triclinic KZn2(HPO4)(PO4) in P-1, #2 by r2SCAN → band-gap shift per unit pressure 54.0 meV/GPa, computed derivative of the band gap with respect to ln V -2.38 eV, computed dE_g^dir/d ln V -2.50 eV, bulk modulus (K) 44.0 GPa
CaCuGa in Imm2 by r2SCAN → bulk modulus B_0 62 GPa
triclinic La2MnFeO6 in P-1, #2 by r2SCAN+U → Fe 3d orbital occupancy per atom 6.1, iron 3d band centre (filled states only, valence band top at zero) -3.69 eV, O 2p orbital occupancy per atom 4.9, oxygen 2p band centre (filled states only, valence band top at zero) -3.97 eV
rhombohedral La8AsSe4S3 in R-3m, #166 by r2SCAN+rVV10 → modulus of elasticity in shear 41.1 GPa, Young's modulus E 105 GPa, Poisson's ratio 0.28, ρ 6.09 g/cm³, bulk modulus (K) 78.2 GPa, universal anisotropy index A^U 2.1
La3Cu2Zn7 in R-3m by r2SCAN → unscreened intraband plasma energy 3.77 eV, minimum unscreened plasma energy over polarizations 3.69 eV, lowest plasmon energy 12.06 eV, plasmonic quality factor −ε_1/ε_2 at 633 nm 0.39, solar absorptance of an opaque sample 32 %, daylight transmission at 10 nm thickness 21 %
rhombohedral PaHSe2 in R3m, #160 by r2SCAN+rVV10 → electron effective mass in the ab plane 3.2 m_0
MgHfRhPd in F-43m by r2SCAN → unscreened intraband plasma energy 5.61 eV, lowest plasmon energy 13.41 eV, plasmonic quality factor −ε_1/ε_2 at 633 nm 0.40, solar absorptance of an opaque sample 39 %, daylight transmission at 10 nm thickness 47 %, average interband contribution to Im(ε) in the 800–2500 nm range 31
La4Ir2S in C2/m by r2SCAN → bare plasma frequency ω_pl 2.03 eV, rms band velocity at the Fermi level 2.87 ×10⁵ m/s, product of resistivity and mean free path 38.3 ×10⁻¹⁶ Ω m², minimum plasma energy ħω_p 1.22 eV, ω_p,max 2.37 eV, ρ_0λ along the best axis 28.1 ×10⁻¹⁶ Ω m²